According to harmonic transition-state theory on RPBE//rev-vdW-DF2, CCHCHCHC(a) → CHCHCHC(a) + C(a) on Ru(0001) precovered with 9.8 × 10¹⁴ O atoms/cm² (1.02 nm² cell) (remark: the barrier may be too low, as DFT didn't follow the whole path) has a base-10 logarithm of the forward reaction rate constant in s⁻¹ at 200 °C of -19.8, a base-10 logarithm of the forward reaction rate constant in s⁻¹ at 300 °C of -14.2, a base-10 logarithm of the forward reaction rate constant in s⁻¹ at 400 °C of -10.2 and a base-10 logarithm of the per-site reverse rate constant in s⁻¹ at 300 °C and unit coverages of 2.8. At the harmonic transition-state theory on optB88-vdW//rev-vdW-DF2 level, CF₂O* → CF₂* + O* on Mo(110) (remark: the same calculation in rev-vdW-DF2 missed its lab check on barriers) shows a base-10 logarithm of the forward reaction rate constant in s⁻¹ at 200 °C of 11.9, a base-10 logarithm of the forward reaction rate constant in s⁻¹ at 300 °C of 12.1, a base-10 logarithm of the forward reaction rate constant in s⁻¹ at 400 °C of 12.2, a base-10 logarithm of the per-site reverse rate constant in s⁻¹ at 300 °C and unit coverages of 2.4 and a log10 of the fraction of gas-phase collisions with the surface that lead to reaction at 300 °C of 0.0.